DFT results

At the optB86b-vdW on r2SCAN geometries level, vacancy-assisted Ta migration in ruthenium aluminide [Pm-3m] (on the Al sublattice, in a pair with one Al vacancy) (remark: the same calculation in r2SCAN missed its lab check; the vacancy wasn't relaxed in its final electronic state) shows an activation energy of diffusion at a fixed vacancy concentration of 3.95 eV.

According to RPBE on r2SCAN geometries, vacancy-assisted Mg migration in scandium trialuminide [Pm-3m] (on the Al sublattice, in a pair with one Al vacancy) (remark: the same calculation in r2SCAN missed its lab check) has an activation energy of diffusion at a fixed vacancy concentration of 0.97 eV.

At the PBEsol on r2SCAN geometries level, vacancy-assisted Co migration in tungsten disilicide [I4/mmm] (on the W sublattice, in a pair with one W vacancy) (remark: the same calculation in r2SCAN missed its lab check; may not be converged with the cell's size; an upper bound) shows an activation energy of diffusion at a fixed vacancy concentration of 6.26 eV.

At the r2SCAN level, Ge migration by the vacancy mechanism in CuAl2 [I4/mcm] (on Al's site, paired with a vacancy of Al) (remark: this method missed its lab check) shows an activation energy of diffusion at a fixed vacancy concentration of 0.59 eV.

At the PBEsol on r2SCAN geometries level, vacancy-assisted Mo migration in pentatitanium trisilicide [P63/mcm] (on the Ti sublattice, in a pair with one Ti vacancy) (remark: the same calculation in r2SCAN missed its lab check; a lower path may be missing) shows an activation energy of diffusion at a fixed vacancy concentration of 3.06 eV.

According to PBEsol on r2SCAN geometries, vacancy-assisted Al migration in titanium nitride [Fm-3m] (on the N sublattice, in a pair with one N vacancy) (remark: the same calculation in r2SCAN missed its lab check) has an activation energy of diffusion at a fixed vacancy concentration of 2.00 eV.

At the r2SCAN level, Ni migration by the vacancy mechanism in TaC [Fm-3m] (on Ta's site, paired with a vacancy of Ta) (remark: this method missed its lab check; a lower path may be missing) shows an activation energy of diffusion at a fixed vacancy concentration of 3.88 eV.

At the optB86b-vdW on r2SCAN geometries level, vacancy-assisted Au migration in titanium disilicide [Fddd] (occupying the Si lattice site, associated with a missing Si atom, lattice constants in the order c > b > a) (remark: the same calculation in r2SCAN missed its lab check) shows an activation energy of diffusion at a fixed vacancy concentration of 0.35 eV.

According to PBEsol on r2SCAN geometries, vacancy-assisted Y migration in nickel monosilicide [Pnma] (Ni sublattice, paired with V_Ni, lattice parameters b < a < c) (remark: the same calculation in r2SCAN missed its lab check) has an activation energy of diffusion at a fixed vacancy concentration of 0.47 eV.

At the PBEsol on r2SCAN geometries level, vacancy-assisted Au migration in nickel monoaluminide [Pm-3m] (on the Ni sublattice, in a pair with one Ni vacancy) (remark: the same calculation in r2SCAN missed its lab check; an upper bound) shows an activation energy of diffusion at a fixed vacancy concentration of 2.54 eV.

According to r2SCAN, Cu migration by the vacancy mechanism in Ti2AlC [P63/mmc] (on Al's site, paired with a vacancy of Al) (remark: this method missed its lab check) has an activation energy of diffusion at a fixed vacancy concentration of 0.81 eV.

According to PBEsol on r2SCAN geometries, vacancy-assisted Mn migration in dimolybdenum nitride [I41/amd] (on the Mo sublattice, in a pair with one Mo vacancy) (remark: the same calculation in r2SCAN missed its lab check; the host's order may not be its lowest; the perfect host can distort, which makes this less sure; may not be converged with the cell's size; a lower path may be missing) has an activation energy of diffusion at a fixed vacancy concentration of 2.57 eV.

At the PBEsol on r2SCAN geometries level, vacancy-assisted Co migration in vanadium nitride [P-6m2] (on the N sublattice, in a pair with one N vacancy) (remark: the same calculation in r2SCAN missed its lab check; an upper bound; a lower path may be missing) shows an activation energy of diffusion at a fixed vacancy concentration of 2.35 eV.

According to optB86b-vdW on r2SCAN geometries, vacancy-assisted Li migration in tantalum disilicide [P6222] (on the Si sublattice, in a pair with one Si vacancy) (remark: the same calculation in r2SCAN missed its lab check; a lower, disordered structure isn't counted) has an activation energy of diffusion at a fixed vacancy concentration of 0.72 eV.

At the RPBE on r2SCAN geometries level, vacancy-assisted Ag migration in dititanium nitride [P42/mnm] (on the Ti sublattice, in a pair with one Ti vacancy) (remark: the same calculation in r2SCAN missed its lab check) shows an activation energy of diffusion at a fixed vacancy concentration of 1.59 eV.

At the optB86b-vdW on r2SCAN geometries level, vacancy-assisted W migration in zirconium diboride [P6/mmm] (on the Zr sublattice, in a pair with one Zr vacancy) (remark: the same calculation in r2SCAN missed its lab check; may not be converged with the cell's size) shows an activation energy of diffusion at a fixed vacancy concentration of 6.06 eV.

According to r2SCAN, vacancy-assisted Mg migration in titanium trialuminide [I4/mmm] (on the Al sublattice, in a pair with one Al vacancy) (remark: this method missed its lab check; an upper bound) has an activation energy of diffusion at a fixed vacancy concentration of 0.98 eV.

According to optB86b-vdW on r2SCAN geometries, vacancy-assisted W migration in molybdenum disilicide [I4/mmm] (on the Mo sublattice, in a pair with one Mo vacancy) (remark: the same calculation in r2SCAN missed its lab check; may not be converged with the cell's size; a structure wasn't relaxed in its final electronic state) has an activation energy of diffusion at a fixed vacancy concentration of 6.26 eV.

According to optB86b-vdW on r2SCAN geometries, Ti migration by the vacancy mechanism in W2N [I41/amd] (on W's site, paired with a vacancy of W) (remark: the same calculation in r2SCAN missed its lab check; may be off by 1 eV or more, as the host rearranges round the W vacancy; the host's order may not be its lowest) has an activation energy of diffusion at a fixed vacancy concentration of 5.08 eV.

According to RPBE on r2SCAN geometries, vacancy-assisted Si migration in Ti2AlN [P63/mmc] (on the Al sublattice, in a pair with one Al vacancy) (remark: the same calculation in r2SCAN missed its lab check) has an activation energy of diffusion at a fixed vacancy concentration of 0.60 eV.

According to RPBE on r2SCAN geometries, vacancy-assisted Zn migration in hafnium nitride [Fm-3m] (on the Hf sublattice, in a pair with one Hf vacancy) (remark: the same calculation in r2SCAN missed its lab check) has an activation energy of diffusion at a fixed vacancy concentration of 3.42 eV.

At the r2SCAN level, Ru migration by the vacancy mechanism in ZrC [Fm-3m] (on Zr's site, paired with a vacancy of Zr) (remark: this method missed its lab check; a lower resting form isn't counted; a lower path may be missing) shows an activation energy of diffusion at a fixed vacancy concentration of 2.84 eV.

According to r2SCAN, vacancy-assisted Mo migration in Ta4N3 [I4/mmm] (ordered compound, not a random alloy, X_Ta–V_Ta pair (X = migrating atom)) (remark: this method missed its lab check) has an activation energy of diffusion at a fixed vacancy concentration of 4.60 eV.

At the RPBE on r2SCAN geometries level, vacancy-assisted Na migration in cobalt disilicide [Fm-3m] (on the Si sublattice, in a pair with one Si vacancy) (remark: the same calculation in r2SCAN missed its lab check) shows an activation energy of diffusion at a fixed vacancy concentration of 0.60 eV.

At the r2SCAN level, vacancy-assisted Al migration in molybdenum mononitride [Pnma] (replacing molybdenum, paired with a molybdenum vacancy, with b < c < a) (remark: this method missed its lab check; the perfect host can distort, which makes this less sure; a structure wasn't relaxed in its final electronic state) shows an activation energy of diffusion at a fixed vacancy concentration of 2.33 eV.

According to optB86b-vdW on r2SCAN geometries, Cu migration by the vacancy mechanism in MoC [P-6m2] (on C's site, paired with a vacancy of C) (remark: the same calculation in r2SCAN missed its lab check) has an activation energy of diffusion at a fixed vacancy concentration of 1.56 eV.

At the r2SCAN level, vacancy-assisted Al migration in ditungsten carbide [P-31m] (on the W sublattice, in a pair with one W vacancy) (remark: this method missed its lab check) shows an activation energy of diffusion at a fixed vacancy concentration of 2.66 eV.

At the r2SCAN level, vacancy-assisted Ag migration in zirconium nitride [Fm-3m] (on the N sublattice, in a pair with one N vacancy) (remark: this method missed its lab check) shows an activation energy of diffusion at a fixed vacancy concentration of 3.20 eV.

At the r2SCAN level, vacancy-assisted W migration in iridium oxide [P42/mnm] (on the Ir sublattice, in a pair with one Ir vacancy) (remark: this method missed its lab check; a lower path may be missing) shows an activation energy of diffusion at a fixed vacancy concentration of 3.65 eV.

At the optB86b-vdW on r2SCAN geometries level, vacancy-assisted Ag migration in tungsten carbide [P-6m2] (on the C sublattice, in a pair with one C vacancy) (remark: the same calculation in r2SCAN missed its lab check; an upper bound) shows an activation energy of diffusion at a fixed vacancy concentration of 2.74 eV.

At the optB86b-vdW on r2SCAN geometries level, Co migration by the vacancy mechanism in Ti2CN [I41/amd] (an ordered alloy, on Ti's site, paired with a vacancy of Ti) (remark: the same calculation in r2SCAN missed its lab check) shows an activation energy of diffusion at a fixed vacancy concentration of 3.45 eV.

According to r2SCAN, vacancy-assisted Co migration in diniobium nitride [P-31m] (on the Nb sublattice, in a pair with one Nb vacancy) (remark: this method missed its lab check; a lower path may be missing) has an activation energy of diffusion at a fixed vacancy concentration of 2.45 eV.